the gas-phase reaction TeMe(NEt2) → TeMe + NEt2 by ωB97M(2)//PBE0-D3(BJ) (remark: not checked against measurements; spin-orbit coupling is treated only roughly) → bond dissociation enthalpy (BDE) at 298 K 174.3 kJ/mol
gas-phase reaction TeCl(NEt2) → TeCl + NEt2 by CCSD(T)//PBE0-D3(BJ) (remark: not checked against measurements; spin-orbit coupling is treated only roughly) → bond dissociation enthalpy (BDE) at 298 K 199.2 kJ/mol
gas-phase reaction Sn(CF3)4 → Sn(CF3)3 + CF3 by r²SCAN-D4//PBE0-D3(BJ) → bond dissociation enthalpy (BDE) at 298 K 226.9 kJ/mol
gas-phase reaction GeMe3F → GeMe2F + Me by CCSD(T)//PBE0-D3(BJ) → bond dissociation enthalpy (BDE) at 298 K 346.0 kJ/mol
gas-phase reaction Sc(tfac)3 → Sc(tfac)2 + tfac, tfac: trifluoroacetylacetonato by ωB97M(2)//PBE0-D3(BJ) (remark: not checked against measurements; the functionals disagree widely) → bond dissociation enthalpy (BDE) at 298 K 489.6 kJ/mol
gas-phase reaction GaCl2Br → GaClBr + Cl by ωB97M(2)//PBE0-D3(BJ) (remark: not checked against measurements) → bond dissociation enthalpy (BDE) at 298 K 400.3 kJ/mol
gas-phase reaction InBr3(NH3) → InBr3 + NH3 by r²SCAN-D4//PBE0-D3(BJ) (remark: this method missed its lab check) → bond dissociation enthalpy (BDE) at 298 K 112.3 kJ/mol
gas-phase reaction ZnMe(NHiPr) → ZnMe + NHiPr by PBE0-D3(BJ) (remark: not checked against measurements) → bond dissociation enthalpy (BDE) at 298 K 310.8 kJ/mol, reaction entropy at 298 K and 1 bar 154 J/(mol K)
gas-phase reaction HfMe2 → HfMe + Me by PBE0-D3(BJ) (remark: not checked against measurements; spin-orbit coupling is treated only roughly) → bond dissociation enthalpy (BDE) at 298 K 302.1 kJ/mol, reaction entropy at 298 K and 1 bar 133 J/(mol K)
gas-phase reaction TiF4(PMe3) → TiF4 + PMe3 by ωB97M-V//PBE0-D3(BJ) (remark: not checked against measurements) → bond dissociation enthalpy (BDE) at 298 K 59.4 kJ/mol, Gibbs free energy change of the reaction at 298 K and 1 bar 17 kJ/mol, Gibbs free energy change of the reaction at 500 K and 1 bar -16 kJ/mol, Gibbs free energy change of the reaction at 700 K and 1 bar -47 kJ/mol
gas-phase reaction Zr(hmds)(OMe)3 → Zr(OMe)3 + hmds, hmds: bis(trimethylsilyl)amido by ωB97M(2)//PBE0-D3(BJ) (remark: not checked against measurements) → bond dissociation enthalpy (BDE) at 298 K 452.1 kJ/mol
gas-phase reaction ZnF(OH) → Zn(OH) + F by PBE0-D3(BJ) → bond dissociation enthalpy (BDE) at 298 K 495.7 kJ/mol, reaction entropy at 298 K and 1 bar 134 J/(mol K)
gas-phase reaction VI3 → VI2 + I by r²SCAN-D4//PBE0-D3(BJ) → bond dissociation enthalpy (BDE) at 298 K 224.4 kJ/mol
gas-phase reaction HfHCl3 → HfHCl2 + Cl by ωB97M(2)//PBE0-D3(BJ) (remark: not checked against measurements) → bond dissociation enthalpy (BDE) at 298 K 523.6 kJ/mol
the gas-phase reaction Cu(dmp)2 → Cu(dmp) + dmp, dmp: 3-dimethylaminopropyl by r²SCAN-D4//PBE0-D3(BJ) (remark: not checked against measurements) → bond dissociation enthalpy (BDE) at 298 K 214.3 kJ/mol
gas-phase reaction Co(CO)2(NO)(NH3) → Co(CO)2(NO) + NH3 by PBE0-D3(BJ) (remark: this method missed its lab check) → bond dissociation enthalpy (BDE) at 298 K 95.8 kJ/mol, reaction entropy at 298 K and 1 bar 143 J/(mol K)
the gas-phase reaction NbCl4(hmds) → NbCl4 + hmds, hmds: bis(trimethylsilyl)amido by PBE0-D3(BJ) (remark: not checked against measurements) → bond dissociation enthalpy (BDE) at 298 K 300.3 kJ/mol, reaction entropy at 298 K and 1 bar 244 J/(mol K)
the gas-phase reaction Si(OMe)3(hfac) → Si(OMe)3 + hfac, hfac: hexafluoroacetylacetonato by PBE0-D3(BJ) (remark: not checked against measurements) → bond dissociation enthalpy (BDE) at 298 K 441.8 kJ/mol, reaction entropy at 298 K and 1 bar 215 J/(mol K)
gas-phase reaction Fe(iPr-amd)2 → Fe(iPr-amd) + iPr-amd, iPr-amd: N,N'-diisopropylacetamidinato by r²SCAN-D4//PBE0-D3(BJ) (remark: not checked against measurements; a ground state's spin is unsure) → bond dissociation enthalpy (BDE) at 298 K 399.4 kJ/mol
the gas-phase reaction Ni(CO)3(NMe3) → Ni(CO)2(NMe3) + CO by ωB97M(2)//PBE0-D3(BJ) (remark: this method missed its lab check) → bond dissociation enthalpy (BDE) at 298 K 141.9 kJ/mol
gas-phase reaction Ru(PhEt)(C4H6) → Ru(C4H6) + PhEt, C4H6: butadiene, PhEt: ethylbenzene by PBE0-D3(BJ) (remark: not checked against measurements) → bond dissociation enthalpy (BDE) at 298 K 301.7 kJ/mol, reaction entropy at 298 K and 1 bar 201 J/(mol K)
the gas-phase reaction TiCl(NH2)3 → Ti(NH2)3 + Cl by ωB97M(2)//PBE0-D3(BJ) → bond dissociation enthalpy (BDE) at 298 K 443.4 kJ/mol
gas-phase reaction W(NtBu)2F2 → W(NtBu)2F + F by CCSD(T)//PBE0-D3(BJ) → bond dissociation enthalpy (BDE) at 298 K 562.9 kJ/mol
gas-phase reaction Hf(iPr)4 → Hf(iPr)3 + iPr by ωB97M-V//PBE0-D3(BJ) (remark: not checked against measurements) → bond dissociation enthalpy (BDE) at 298 K 313.0 kJ/mol, Gibbs free energy change of the reaction at 298 K and 1 bar 251 kJ/mol, Gibbs free energy change of the reaction at 500 K and 1 bar 208 kJ/mol, Gibbs free energy change of the reaction at 700 K and 1 bar 165 kJ/mol